Computed values

r2SCAN gives intermetallic Pd<sub>4</sub>AuSn [C2/m] a NN Pd–Au separation of 2.80 angstrom and a NN Pd–Sn separation of 2.80 angstrom.
r2SCAN predicts that intermetallic Sc<sub>3</sub>Ag<sub>2</sub>In<sub>3</sub> [P-62m] has a lightness (L*) of 76, a color coordinate a* of 3, a b* value of 6 and a chroma in the CIE L*a*b* colour space of 7.
r2SCAN+rVV10 predicts that I2 Pb4 Te3 [C2/m] has an E<sub>form</sub> of -0.5 eV atom⁻¹.
r2SCAN predicts that intermetallic ZrIrCu<sub>2</sub> [I4/mmm] has a calculated energy band gap of 0.0 eV.
r2SCAN predicts that Y4PdIn12 [Im-3m] has a 4d orbital population per Y atom (occupied states) of 2.2, a centroid of the occupied Y 4d PDOS (E<sub>F</sub> = 0) of -2.26 eV, a 4d orbital population per Pd atom (occupied states) of 9.3, a centroid of the occupied Pd 4d PDOS (E<sub>F</sub> = 0) of -3.81 eV, a 5s orbital population per In atom (occupied states) of 1.1 and a centroid of the occupied In 5s PDOS (E<sub>F</sub> = 0) of -5.79 eV.
r2SCAN+U gives zinc nickel oxide (ZnNi<sub>4</sub>O<sub>5</sub>) [C2/m] a modulus of rigidity of 99.7 GPa, a Young's modulus of elasticity of 258 GPa, a Poisson's coefficient ν of 0.29, a ρ of 6.81 g cm⁻³, a bulk modulus −V(∂P/∂V) of 209 GPa and a universal elastic anisotropy index of 0.05.
r2SCAN predicts that lithium zinc fluoride (Li<sub>2</sub>ZnF<sub>4</sub>) [C2/m] has an average atomic basin volume of lithium from Bader analysis of 3.0 Å3, an average atomic basin volume of zinc from Bader analysis of 8.8 Å3 and an average atomic basin volume of fluorine from Bader analysis of 15.7 Å3.
HSE06 predicts that sodium actinium titanium oxide (NaAcTiO<sub>4</sub>) [P4/nmm] has a calculated energy band gap of 4.2 eV.
r2SCAN+rVV10 shifted to the HSE06 gap gives RbCuBr2F [P21/m] an index of refraction for 589 nm light polarized perpendicular to the bc-plane of 1.87, a c-axis refractive index at 589 nm of 2.01 and a refractive index at 589 nm for light polarized along b of 2.66.
r2SCAN+rVV10 predicts that gallium neptunium bromide (GaNpBr<sub>4</sub>) [Imma] has a calculated energy band gap of 1.7 eV.
r2SCAN gives lithium niobium oxide (Li<sub>7</sub>Nb<sub>8</sub>O<sub>24</sub>) [P1] a 4d orbital population per Nb atom (occupied states) of 2.5, an occupied Nb 4d band centre relative to the VBM of -3.35 eV, a 2p orbital population per O atom (occupied states) of 4.9 and an occupied O 2p band centre relative to the VBM of -1.95 eV.
r2SCAN+U gives Cl2 Mg2 Ni1 O6 Se2 [C2/m] a net magnetic moment μ of 0.0 μB/atom.
r2SCAN gives intermetallic Rh<sub>2</sub>ZnAl [Pmma] an average atomic basin volume of rhodium from Bader analysis of 18.7 Å3, an average atomic basin volume of zinc from Bader analysis of 10.5 Å3 and an average atomic basin volume of aluminum from Bader analysis of 5.0 Å3.
r2SCAN predicts that intermetallic LaMg<sub>3</sub>Ga<sub>2</sub> [C2/m] has an E<sub>form</sub> of -0.4 eV atom⁻¹.
r2SCAN gives intermetallic Lu<sub>6</sub>Cu<sub>23</sub> [Fm-3m] a mean Bader effective charge Q<sub>B</sub> of Lu of 1.48 e and a mean Bader effective charge Q<sub>B</sub> of Cu of -0.39 e.
r2SCAN gives As1 Ru1 Te1 [P2<sub>1</sub>/c] an E above hull of 136 meV per atom, an E<sub>coh</sub> per atom of 4.15 eV atom⁻¹, a ρ of 8.44 g cm⁻³ and a SOC-corrected formation energy of -0.333 eV atom⁻¹. Experimentally, it has a density of 8.58 g/cm³ (arsenopyrite type, 298 K, X-ray density).